Calculated properties

| compound | space group | functional | first-neighbor distance r(Ni–Cu) [Å] | Ni–Ni nearest-neighbor distance [Å] | first-neighbor distance r(Mo–Ni) [Å] |
|---|---|---|---|---|---|
| MoNi6Cu | P4/mmm | r2SCAN meta-GGA | 2.49 | 2.49 | 2.50 |